Calculated properties

formula	system	method	RPBE energy relative to the lower-energy structure reported for its trial [meV/atom]
boron oxide-II	compare: structure	RPBE against the same structure	85